DFT results

Task: estimate the r2SCAN+rVV10 result for a short-circuited Pt(001)/PbTiO$_{3}$(001)/Pt(001) capacitor with a tetragonal P4mm film (17 cation planes thick, ending in TiO2, at -2% biaxial strain, fcc Pt strained to fit the film, abrupt single-domain model, at the interface that the polarization points toward) (remark: not checked against measurements).
Answer: Ti(film)–Pt(electrode) contacts per unit interface area 27.7 per nm², minimum Ti(film)–Pt(electrode) interatomic distance d$_{min}$ 2.88 Å and mean separation of film Ti and electrode Pt atoms in contact across the interface 2.88 Å